Relaxed structures from a DFT study of the reaction O-Si(NMe2)3* + H2O → O-Si(NMe2)2(OH)* + HNMe2 (co-reactant's ligand exchange; following O-H* + Si(NMe2)4 → O-Si(NMe2)3* + HNMe2; the grafted Si is bonded to one O of the surface) on α-cristobalite SiO2(101) with 4.9 single silanols per nm²

They can include metastable forms, forms that only their symmetry keeps from distorting, and reference structures, such as a clean host or a free molecule. Many lattices were held, and may come from another functional. Learned potentials proposed many of the starting structures, and made any amorphous part.

A slab (6 C, 35 H, 3 N, 65 O and 33 Si atoms), relaxed in r2SCAN+rVV10 with the first 40 atoms held:
142
Lattice="12.8567 0 0 -2.0524 12.6918 0 0 0 25" pbc="T T F"
H 7.08 2.814 6
H 3.353 5.987 6
H -0.375 9.16 6
H 8.755 12.333 6
H 1.73 0.184 6.474
H 10.859 3.357 6.474
H 7.132 6.53 6.474
H 3.405 9.703 6.474
O 5.86 1.102 7.332
O 2.133 4.275 7.332
O 11.262 7.448 7.332
O 7.535 10.621 7.332
Si 6.589 2.542 7.355
Si 2.862 5.715 7.355
Si -0.866 8.888 7.355
Si 8.264 12.061 7.355
Si 2.254 0.294 7.843
O 9.266 0.518 7.774
Si 11.383 3.467 7.843
O 5.539 3.691 7.774
Si 7.656 6.64 7.843
O 1.812 6.864 7.774
Si 3.929 9.813 7.843
O 10.942 10.037 7.774
O 0 2.816 7.898
O 9.129 5.989 7.898
O 5.402 9.162 7.898
O 1.675 12.335 7.898
Si 5.232 0.017 8.345
O 2.383 1.84 8.29
Si 1.505 3.19 8.345
O 11.512 5.013 8.29
Si 10.634 6.363 8.345
O 7.785 8.186 8.29
Si 6.907 9.536 8.345
O 4.058 11.358 8.29
O 7.806 2.577 8.414
O 4.078 5.75 8.414
O 0.351 8.923 8.414
O 9.48 12.096 8.414
Si 9.104 1.722 8.849
Si 5.381 4.895 8.848
O 10.413 2.67 8.868
O 6.684 5.849 8.865
Si 1.651 8.068 8.853
O 2.955 9.02 8.866
Si 10.775 11.237 8.85
O -0.775 12.19 8.87
O 1.534 3.789 9.846
O 10.698 7 9.824
O 6.957 10.181 9.817
O 5.225 0.606 9.857
O 8.873 1.175 10.349
O 5.199 4.323 10.343
O 10.526 10.656 10.334
O 1.46 7.501 10.357
O 9.305 5.223 11.16
Si 10.031 6.668 11.247
O 5.472 8.5 11.18
Si 6.275 9.906 11.247
Si 4.629 0.376 11.348
O 0.157 2.092 11.326
Si 0.932 3.518 11.314
O 1.749 11.673 11.366
O 8.952 7.814 11.595
O 5.276 11.119 11.585
O 3.647 1.603 11.728
O -0.124 4.701 11.659
Si 9.413 1.315 11.865
Si 5.723 4.547 11.859
Si 1.968 7.692 11.883
Si 11.047 10.757 11.862
O 10.884 0.659 11.97
O -0.334 10.119 11.961
O 7.192 3.904 12.059
O 3.438 7.061 12.088
O 5.861 6.116 12.227
O 9.568 2.864 12.33
Si 8.736 4.25 12.331
Si 4.979 7.466 12.332
O 2.06 9.24 12.327
O -1.685 12.306 12.332
O 5.819 0.357 12.442
Si 12.407 1.002 12.358
O 2.088 3.558 12.435
O 11.179 6.672 12.392
O 7.435 9.851 12.372
Si 1.154 10.584 12.406
Si 8.73 8.956 12.723
O 8.402 0.536 12.841
O 4.689 3.809 12.837
Si -0.322 5.87 12.757
O 0.936 6.876 12.835
O 10.016 9.93 12.792
Si 5.101 12.199 12.79
Si 3.452 2.765 12.851
O 8.919 5.038 13.755
O 5.146 8.17 13.792
O 12.57 1.533 13.898
O 1.181 11.187 13.892
H 12.411 2.462 14.097
H 6.045 8.211 14.149
O 8.407 8.227 14.145
H 9.754 4.899 14.219
O -0.568 5.166 14.217
H 8.615 7.283 14.191
H 4.736 10.524 14.216
O 5.039 11.439 14.21
O 3.392 2.238 14.359
H 11.238 8.488 14.631
H 2.829 1.496 14.681
H 7.783 2.376 14.662
H 1.024 0.537 14.814
H 0.126 8.733 14.809
H 0.075 5.354 14.905
H 5.474 2.07 15.01
C -0.849 8.967 15.248
O 1.841 0.289 15.28
H 9.699 10.343 15.318
N -1.056 10.405 15.299
Si 0.315 11.415 15.271
C 7.323 2.663 15.61
H 7.187 3.76 15.615
H 3.101 11.873 15.618
N 6.093 1.919 15.799
C 10.527 10.77 15.893
H 10.404 11.854 15.914
H -0.884 8.513 16.252
H 8.029 2.413 16.41
N 1.369 11.104 16.552
C 2.787 11.418 16.556
H 3.389 10.511 16.719
H 10.435 10.398 16.926
H 4.421 1.819 17.046
C 5.391 2.32 17.003
H 5.217 3.41 17.072
H 3.033 12.128 17.355
H -0.19 10.444 17.798
C 0.873 10.692 17.849
H 5.97 2.021 17.885
H 1.411 9.802 18.206
H 1.002 11.482 18.604

A slab (6 C, 35 H, 3 N, 65 O and 33 Si atoms), relaxed in r2SCAN+rVV10 with the first 40 atoms held:
142
Lattice="12.8567 0 0 -2.0524 12.6918 0 0 0 25" pbc="T T F"
H 7.08 2.814 6
H 3.353 5.987 6
H -0.375 9.16 6
H 8.755 12.333 6
H 1.73 0.184 6.474
H 10.859 3.357 6.474
H 7.132 6.53 6.474
H 3.405 9.703 6.474
O 5.86 1.102 7.332
O 2.133 4.275 7.332
O 11.262 7.448 7.332
O 7.535 10.621 7.332
Si 6.589 2.542 7.355
Si 2.862 5.715 7.355
Si -0.866 8.888 7.355
Si 8.264 12.061 7.355
Si 2.254 0.294 7.843
O 9.266 0.518 7.774
Si 11.383 3.467 7.843
O 5.539 3.691 7.774
Si 7.656 6.64 7.843
O 1.812 6.864 7.774
Si 3.929 9.813 7.843
O 10.942 10.037 7.774
O 0 2.816 7.898
O 9.129 5.989 7.898
O 5.402 9.162 7.898
O 1.675 12.335 7.898
Si 5.232 0.017 8.345
O 2.383 1.84 8.29
Si 1.505 3.19 8.345
O 11.512 5.013 8.29
Si 10.634 6.363 8.345
O 7.785 8.186 8.29
Si 6.907 9.536 8.345
O 4.058 11.358 8.29
O 7.806 2.577 8.414
O 4.078 5.75 8.414
O 0.351 8.923 8.414
O 9.48 12.096 8.414
Si 9.103 1.722 8.847
Si 5.38 4.894 8.845
Si 1.65 8.066 8.849
O 10.413 2.67 8.868
O 6.682 5.85 8.865
O 2.953 9.02 8.868
Si 10.776 11.237 8.852
O -0.775 12.191 8.87
O 5.231 0.631 9.843
O 1.548 3.794 9.844
O 10.698 6.996 9.827
O 6.937 10.175 9.827
O 8.874 1.171 10.345
O 5.198 4.301 10.33
O 1.45 7.474 10.339
O 10.543 10.657 10.34
O 9.325 5.224 11.181
O 5.507 8.496 11.238
Si 4.639 0.389 11.328
O 0.193 2.086 11.319
Si 0.96 3.516 11.317
Si 10.055 6.667 11.264
Si 6.3 9.904 11.285
O 1.799 11.661 11.333
O 8.988 7.817 11.63
O 3.638 1.592 11.728
O -0.108 4.685 11.667
O 5.299 11.105 11.668
Si 9.447 1.308 11.849
Si 5.749 4.522 11.836
O 10.917 0.648 11.923
Si 1.998 7.651 11.852
O -0.29 10.128 11.944
Si 11.086 10.76 11.862
O 7.215 3.863 12.009
O 3.462 7.002 12.018
O 5.9 6.089 12.194
Si 12.431 0.997 12.34
O 9.605 2.855 12.318
Si 8.747 4.227 12.325
Si 4.99 7.419 12.338
O 2.104 9.206 12.272
O -1.646 12.309 12.328
O 5.841 0.398 12.408
O 2.115 3.559 12.439
O 11.214 6.666 12.397
O 7.485 9.859 12.386
Si 1.215 10.556 12.359
O 8.456 0.525 12.841
O 4.721 3.793 12.826
Si -0.292 5.857 12.765
O 0.973 6.856 12.829
Si 8.779 8.967 12.752
O 10.069 9.94 12.811
Si 5.11 12.248 12.807
Si 3.479 2.762 12.853
O 8.884 4.986 13.769
O 5.06 8.035 13.834
O 12.558 1.525 13.885
O 1.315 11.139 13.856
H 12.416 2.458 14.083
O -0.522 5.155 14.227
H 8.632 7.309 14.232
H 5.92 8.293 14.185
O 8.49 8.264 14.191
H 9.678 4.799 14.281
O 4.981 11.635 14.294
O 3.432 2.233 14.361
H 11.482 8.455 14.614
H 0.366 8.771 14.607
H 4.117 11.332 14.59
H 2.821 1.523 14.665
H 0.998 0.486 14.771
H 0.11 5.373 14.917
H 7.558 2.822 15.129
O 1.854 0.305 15.193
C -0.561 8.955 15.156
Si 0.464 11.494 15.215
N -0.832 10.379 15.265
H 5.499 1.518 15.438
H 7.841 1.105 15.523
H 2.815 10.02 15.631
H 9.964 10.128 15.564
C 7.411 2.036 15.894
H 5.48 3.898 16.013
C 10.813 10.641 16.027
H -0.469 8.478 16.146
H 10.591 11.709 16.053
N 6.017 1.834 16.254
N 1.636 11.573 16.438
C 2.736 10.633 16.536
C 5.401 3.062 16.73
H 3.685 11.166 16.69
H 7.97 2.339 16.787
H 4.341 2.891 16.93
H 10.891 10.285 17.067
H 2.612 9.941 17.383
H 2.718 0.393 17.528
C 1.509 12.4 17.629
H 5.884 3.37 17.663
H 4.473 0.304 17.764
H 1.353 11.787 18.528

A slab (6 C, 35 H, 3 N, 65 O and 33 Si atoms), relaxed in r2SCAN+rVV10 with the first 40 atoms held:
142
Lattice="12.8567 0 0 -2.0524 12.6918 0 0 0 25" pbc="T T F"
H 7.08 2.814 6
H 3.353 5.987 6
H -0.375 9.16 6
H 8.755 12.333 6
H 1.73 0.184 6.474
H 10.859 3.357 6.474
H 7.132 6.53 6.474
H 3.405 9.703 6.474
O 5.86 1.102 7.332
O 2.133 4.275 7.332
O 11.262 7.448 7.332
O 7.535 10.621 7.332
Si 6.589 2.542 7.355
Si 2.862 5.715 7.355
Si -0.866 8.888 7.355
Si 8.264 12.061 7.355
Si 2.254 0.294 7.843
O 9.266 0.518 7.774
Si 11.383 3.467 7.843
O 5.539 3.691 7.774
Si 7.656 6.64 7.843
O 1.812 6.864 7.774
Si 3.929 9.813 7.843
O 10.942 10.037 7.774
O 0 2.816 7.898
O 9.129 5.989 7.898
O 5.402 9.162 7.898
O 1.675 12.335 7.898
Si 5.232 0.017 8.345
O 2.383 1.84 8.29
Si 1.505 3.19 8.345
O 11.512 5.013 8.29
Si 10.634 6.363 8.345
O 7.785 8.186 8.29
Si 6.907 9.536 8.345
O 4.058 11.358 8.29
O 7.806 2.577 8.414
O 4.078 5.75 8.414
O 0.351 8.923 8.414
O 9.48 12.096 8.414
Si 5.378 4.892 8.849
Si 10.78 11.24 8.847
Si 9.107 1.721 8.851
O 10.411 2.674 8.865
O 6.68 5.848 8.865
Si 1.647 8.064 8.853
O 2.953 9.017 8.868
O -0.772 12.192 8.868
O 1.557 3.856 9.807
O 10.679 7.017 9.817
O 6.937 10.136 9.845
O 5.229 0.61 9.858
O 5.202 4.282 10.334
O 1.406 7.488 10.342
O 10.563 10.676 10.345
O 8.916 1.162 10.354
O 0.161 2.109 11.166
Si 0.897 3.551 11.236
O 9.24 5.331 11.203
Si 4.642 0.368 11.346
Si 10.029 6.743 11.26
Si 6.304 9.93 11.316
O 5.467 8.553 11.357
O 1.818 11.637 11.376
O -0.172 4.706 11.589
O 9.014 7.943 11.626
O 5.349 11.188 11.637
O 3.617 1.569 11.721
Si 5.718 4.537 11.848
Si 9.443 1.372 11.871
Si 1.951 7.619 11.861
Si -1.752 10.857 11.857
O 3.421 6.973 11.962
O -0.297 10.188 12.014
O 10.918 0.738 12.051
O 7.182 3.898 12.091
O 5.848 6.102 12.177
Si 12.46 1.106 12.314
O 9.587 2.938 12.256
Si 8.72 4.298 12.346
O 2.059 9.166 12.322
O -1.609 12.418 12.27
O 2.06 3.582 12.355
O 11.195 6.737 12.382
Si 4.923 7.421 12.392
O 7.489 9.914 12.427
Si 1.227 10.547 12.419
O 5.823 0.402 12.453
Si -0.366 5.836 12.734
Si 3.406 2.784 12.768
O 4.671 3.783 12.83
O 0.929 6.799 12.822
Si 8.828 9.075 12.765
O 10.072 10.101 12.842
Si 5.124 12.275 12.821
O 8.423 0.619 12.861
O -0.223 1.857 13.76
O 8.907 5.012 13.804
O 4.916 7.869 13.915
O 1.323 11.169 13.903
O -0.712 5.101 14.15
H 0.646 1.778 14.175
H -0.476 4.165 14.205
H 9.811 5.009 14.152
H 8.574 7.415 14.243
O 8.678 8.376 14.233
O 3.112 2.18 14.255
O 5.037 11.552 14.257
H 5.522 8.459 14.449
H -0.588 12.531 14.598
H 4.185 11.372 14.782
H 4.648 0.521 15.02
H 3.59 2.572 14.99
H 2.236 7.381 14.969
H 6.106 10.29 15.016
H 7.241 9.23 15.198
H -0.144 7.676 15.284
H 3.354 8.66 15.41
O 6.321 9.432 15.433
Si 1.422 10.74 15.488
C 2.442 8.155 15.719
H -1.851 12.038 15.741
C -0.822 12.419 15.656
N 1.333 9.084 15.827
C 5.038 0.154 15.97
N 2.996 11.374 15.969
H 6.061 0.525 16.091
H 1.253 0.723 16.129
C 0.065 8.415 16.068
H -0.756 9.134 16.087
N 0.129 11.525 16.27
H 2.629 7.647 16.677
H 4.42 0.556 16.787
H 0.081 7.879 17.029
C 3.614 10.892 17.21
H 4.664 11.201 17.237
H 3.583 9.806 17.266
C -0.092 11.335 17.69
H -1.108 10.963 17.887
H 0.613 10.605 18.095
H 3.115 11.306 18.099
H 0.028 12.276 18.248
